Simulation summary

1. α-cristobalite SiO2(101) with 4.9 × 10¹⁴ NH2 cm⁻², etch step (*O)SiF3 + HCl(g) → *OH + SiClF3(g) (HCl breaking the last Si-O back bond; once the site has reacted with 2 HF), 1.63 nm² cell: r2SCAN+rVV10 (remark: the surface is metastable, as it has a lower form) highest occupied energy level of the slab relative to vacuum after the reaction step and removal of any gaseous product -6.01 eV, lowest unoccupied orbital energy ε_LUMO of the slab relative to E_vac (post-step, any volatile product removed) -0.55 eV, outward dipole difference per cell, μ_final − μ_initial, between the surfaces after and before the step, with any gaseous product desorbed 0.24 e Å
2. Cl/Si0.5Ge0.5(100)-(2×1) at a coverage of one Cl on each dimer atom, etch step (*Si)GeCl3 + *Si-Cl → *Si-*Si + GeCl4(g), where the two that stay were already bonded before the step (GeCl4 leaving, with a neighbour's Cl; once the site has reacted with 2 HCl), at the Ge that starts bonded to Cl at 2.15, Cl at 2.15, Cl at 2.15 and Si at 2.43 Å, whose 2.43 Å bond breaks, 1.22 nm² cell: r2SCAN+rVV10 (remark: includes the strain of a crowded layer; its k-points omit Γ, so the gap may be too wide; one random arrangement of the alloy) highest occupied orbital energy of the initial slab on the absolute vacuum scale -6.34 eV, vacuum-aligned LUMO level of the starting slab -4.75 eV